Formula & Space group & Case & Method & Remark & Result \\
\hline
Sr5CaSe6 & C2/m, monoclinic & holes & r2SCAN + spin-orbit coupling & - & highest power factor over relaxation time (300 K) 6.3 ×10¹⁰ W/(m K² s); highest power factor over relaxation time (600 K) 17 ×10¹⁰ W/(m K² s); highest power factor over relaxation time (900 K) 32 ×10¹⁰ W/(m K² s) \\
Cu2Al2Te3Se & C2, monoclinic & conduction electrons & HSE06 + spin-orbit coupling & - & highest power factor over relaxation time (with a coefficient of at least 100 microvolt per K, 300 K) 1.7 ×10¹⁰ W/(m K² s); highest power factor over relaxation time (with a coefficient of at least 100 microvolt per K, 600 K) 32 ×10¹⁰ W/(m K² s) \\
Ca3BiSb & Pmmn, orthorhombic & holes & HSE06 + spin-orbit coupling & - & highest power factor over relaxation time (300 K) 3.0 ×10¹⁰ W/(m K² s); highest power factor over relaxation time (600 K) 7.9 ×10¹⁰ W/(m K² s); highest power factor over relaxation time (900 K) 12 ×10¹⁰ W/(m K² s) \\
Cs2SrV4O12 & P4/mmm, tetragonal & conduction electrons & HSE06 + spin-orbit coupling & - & highest power factor over relaxation time (300 K) 5.0 ×10¹⁰ W/(m K² s); highest power factor over relaxation time (600 K) 9.8 ×10¹⁰ W/(m K² s); highest power factor over relaxation time (900 K) 11 ×10¹⁰ W/(m K² s) \\
SrAg2SnSe4 & I222, orthorhombic & conduction electrons & r2SCAN + spin-orbit coupling & The undoped crystal's own electrons and holes change the coefficient by 10 μV/K or more up to 10¹⁹ per cm³ at 600 K and up to 10¹⁹ at 900 K, and the second set's often at heavier doping and lower temperature too. Those values hang on the gap, and on giving electrons and holes the same relaxation time. r2SCAN usually makes a gap too narrow. HSE06 gives these bands a gap of 0.62 eV & highest power factor over relaxation time (300 K) 11 ×10¹⁰ W/(m K² s); highest power factor over relaxation time (600 K) 19 ×10¹⁰ W/(m K² s); highest power factor over relaxation time (900 K) 23 ×10¹⁰ W/(m K² s) \\
Ag2CdSiTe2Se2 & C2, monoclinic & holes & HSE06 + spin-orbit coupling & - & highest power factor over relaxation time (with a coefficient of at least 100 microvolt per K, 300 K) 14 ×10¹⁰ W/(m K² s) \\
Cu2HgSnSe4 & Pmn2_1, orthorhombic & holes & r2SCAN + spin-orbit coupling & The undoped crystal's own electrons and holes change the coefficient by 10 μV/K or more up to 10¹⁹ per cm³ at 300 K, up to 10²⁰ at 600 K and up to 10²⁰ at 900 K, and the second set's often at heavier doping and lower temperature too. Those values, of which some even have their sign reversed, hang on the gap, and on giving electrons and holes the same relaxation time. r2SCAN can close a real gap & highest power factor over relaxation time (with a coefficient of at least 100 microvolt per K, 300 K) 7.7 ×10¹⁰ W/(m K² s) \\
ordered LaSe1.75S0.25 & P1, triclinic & holes & r2SCAN + spin-orbit coupling & The undoped crystal's own electrons and holes change the coefficient by 10 μV/K or more up to 10¹⁹ per cm³ at 600 K and up to 10¹⁹ at 900 K, and the second set's often at heavier doping and lower temperature too. Those values hang on the gap, and on giving electrons and holes the same relaxation time. r2SCAN usually makes a gap too narrow & highest power factor over relaxation time (300 K) 28 ×10¹⁰ W/(m K² s); highest power factor over relaxation time (600 K) 56 ×10¹⁰ W/(m K² s); highest power factor over relaxation time (900 K) 78 ×10¹⁰ W/(m K² s) \\